First-principles data

crystal & symmetry & case & method & result \\
\hline
3C-GeC & - & ε_biax = +3% in the (001) plane, all other strains zero & DFT-PBEsol & low-frequency dielectric constant 11.7 \\
ordered MgSe0.25Te0.75 & Cm, #8 & (001) biaxial strain, ε = +1.5% & DFT-PBEsol & computed band gap 2.05 eV \\